compound & symmetry & case & method & acceptor transition level of the defect above the valence band maximum (HSE06) [eV] & HSE06-calculated depth ΔE of the deepest defect level from the closer of E$_c$ and E$_v$ [eV] \\
\hline
ordered In$_{0.5}$Al$_{0.5}$P & P-4m2 & indium-site vanadium & the study of a defect in HSE06 (with r2SCAN's lattice and size correction) & 1.66 & 0.62 \\